First-principles data

r²SCAN predicts that a sheet of Bi2SeTe2 (+2% uniaxial strain in its plane, at right angles to a shortest lattice vector, other dimensions held) (remark: doubtful) has an electron affinity of 5.01 eV.